DFT results

We ran GGA-PBEsol on B in an interstitial site at the commensurate WSi2(110)/TiN(111) interface, WSi2 in its tetragonal form and TiN with Ti termination (one solute atom per 0.71 nm², matched at 4:9 surface cells, rotated by 0.2°, TiN strained by 1.2% and 0.4%) (remark: not checked against measurements; an idealized interface, with no sites tried inside the TiN) and found that its E_seg at the most stable site, relative to a bulk WSi2 interstitial site (negative = bound) is -2.13 eV.